{"compound": "cubic SrPt3Rh4O12", "space_group": "Im-3", "method": "r2SCAN meta-GGA", "5d-projected electron count per Pt site in the occupied bands": 8.0, "occupied Pt 5d band center relative to the Fermi level [eV]": -2.76, "4d-projected electron count per Rh site in the occupied bands": 7.2, "occupied Rh 4d band center relative to the Fermi level [eV]": -2.80, "2p-projected electron count per O site in the occupied bands": 4.9, "occupied O 2p band center relative to the Fermi level [eV]": -4.66}
{"compound": "monoclinic Cr4Mn2Ga3N3", "space_group": "C2/c", "method": "r2SCAN meta-GGA", "4p-projected electron count per Ga site in the occupied bands": 2.3, "occupied Ga 4p band center relative to the Fermi level [eV]": -3.82, "2p-projected electron count per N site in the occupied bands": 4.2, "occupied N 2p band center relative to the Fermi level [eV]": -5.89}